Sr2Cu3Sn (R-3m)
functional: HSE06
volume: 22 Å³/atom

C1 Si2 Sn1 (Fmm2), -3% (010) biaxial strain
functional: PET-OMAD-S (machine-learned potential)
strain energy per atom: 22.58 meV/atom
average of the two in-plane principal stresses (tension taken as positive): -6.861 GPa

N3 Ti2 Y1 (I4/mmm), P = 3 GPa
functional: PBEsol
volume: 11 Å³/atom

Li1 S8 (P-1)
functional: LDA
E_f: -0.3 eV/atom